Simulation summary

anatase (titanium(IV) oxide), iron replacing titanium (Fe(Ti)), charge -2, spin 2, about D2d symmetry, nucleus: O with 2 Ti at 1.83 to 1.91 Å and 1 Fe at 2.04 Å, 2.04 Å from the atom with the most spin, mean of 4 alike / DFT-HSE06 / isotropic hyperfine parameter a for ¹⁷O -12.9 MHz / uniaxial hyperfine constant b of the oxygen-17 nucleus (A∥ = a + 2b) -1.16 MHz / e²qQ/h for ¹⁷O -0.70 MHz / η_EFG 0.06 / spin-up minus spin-down electron count in the atom's Voronoi cell 0.038 electrons / s-orbital spin population in the atom's PAW sphere 0.006 electrons
alpha-quartz silicon(IV) oxide (space group P3221, #154), carbon–carbon defect pair (C(Si)–C(Si)), charge +1, spin 1/2, about C1 symmetry, nucleus: O with 1 Si at 1.66 Å, with the most spin / DFT-HSE06 / isotropic hyperfine parameter a for ¹⁷O -37.7 MHz / uniaxial hyperfine constant b of the oxygen-17 nucleus (A∥ = a + 2b) -136 MHz / e²qQ/h for ¹⁷O -16.0 MHz / η_EFG 0.49 / spin-up minus spin-down electron count in the atom's Voronoi cell 0.937 electrons / s-orbital spin population in the atom's PAW sphere 0.012 electrons
monoclinic HfO2 (space group P21/c), Cr on Hf's site, charge -2, spin 2, about C1 symmetry, nucleus: O with 2 Hf at 1.99 to 2.07 Å and 1 Cr at 2.00 Å, 2.0 Å from the atom with the most spin / DD-PBE0 on HSE06 geometries / isotropic hyperfine parameter a for ¹⁷O 2.85 MHz / uniaxial hyperfine constant b of the oxygen-17 nucleus (A∥ = a + 2b) 0.29 MHz / spin-up minus spin-down electron count in the atom's Voronoi cell 0.030 electrons
corundum (aluminum(III) oxide), magnesium–vacancy defect pair (Mg(Al)–V(O)), charge 0, spin 1/2, about C1 symmetry, nucleus: O with 4 Al at 1.87 to 1.98 Å, 3.26 Å from the atom with the most spin / DFT-HSE06 / isotropic hyperfine parameter a for ¹⁷O -31.0 MHz / uniaxial hyperfine constant b of the oxygen-17 nucleus (A∥ = a + 2b) -5.51 MHz / e²qQ/h for ¹⁷O 2.54 MHz / η_EFG 0.37 / spin-up minus spin-down electron count in the atom's Voronoi cell 0.046 electrons / s-orbital spin population in the atom's PAW sphere 0.004 electrons